First-principles data

Compound & Space group & Case & Theory & Remark & Vacancy–Zn distance (2 nearest Zn atoms) [angstrom] & Distance from the vacancy to the 3rd nearest Zn atom [angstrom] & d(vacancy–Ga) for the closest Ga [angstrom] & Vacancy–O distance (2 nearest O atoms) [angstrom] \\
\hline
ZnInGaO4 & R3m & vacancy on O's site, ordered model, (1 Ga + 3 Zn)-coordinated O site, neutral & DFT (PBEsol) & its small supercell probably lowers the symmetry; a lower structure may have been missed; this charge state may not be the stable one & 1.76 & 1.78 & 2.23 & 2.60 \\